Computed values

According to AM05, Fe3GaAl2 in P4/mmm, #123 ((001) plane strained biaxially by -1.2%) has a mean atomic volume of 11.4 Å³/atom.
According to optPBE-vdW, Na2Pd3O4 in Immm, #71 (-1% uniaxial deformation along [001]) has a mean atomic volume of 12.6 Å³/atom.
At the GGA-PBEsol level, Sc4CuAgGa6 in Fmm2, #42 shows a mean atomic volume of 17.1 Å³/atom.
According to r²SCAN, MgAu6In in P-6m2 has a mean atomic volume of 17.8 Å³/atom.